When Cd4Se5Zn [I-4m2, #119] is calculated with r²SCAN, the volume is 27.6 Å³/atom.

We ran r²SCAN on Al2GaIn2N8Y3 [Cm, #8] and found that its volume is 12.2 Å³/atom.

When Sn [Fm-3m] is calculated with RPBE (remark: doubtful: it includes the strain energy of another functional's geometry), the energy relative to the β-tin structure is 48.49 meV/atom.

We ran LDA on WMo3N4 [P-3m1] and found that its formation energy is -0.78 eV/atom.